formula & space group & functional & mass per unit volume [g/cm^3] & mean nearest-neighbor separation [angstrom] & cell parameter a [angstrom] & lattice parameter c [angstrom] & avg. NN distance at the Cd site (6 neighbors) [angstrom] \\
\hline
Mg4Cd3O7 & R-3m & DFT-r2SCAN & 5.944 & 2.202 & 3.108 & 54.74 & 2.315 \\